First-principles data

Within HSE06, NbWSi2C4 [P3m1, no. 156] is found to have a lowest optical phonon at the zone centre (negative if imaginary) of 84.43 cm⁻¹.